## TiNF in No. 59
r²SCAN results
minimum energy spacing between the highest and second-highest valence bands near the band edge: 1.30 eV
effective hole mass m_h* along the direction of smallest mass: 0.18 m0
energy separation between the VBM and the opposite-spin valence band edge: 0.00 eV
splitting between the top two valence bands at the VBM: 1.38 eV

## SrV2O5 in Pmmn
r2SCAN+rVV10 results
minimum energy spacing between the highest and second-highest valence bands near the band edge: 0.00 eV
effective hole mass m_h* along the direction of smallest mass: 2.82 m0
energy separation between the VBM and the opposite-spin valence band edge: 0.00 eV
splitting between the top two valence bands at the VBM: 0.01 eV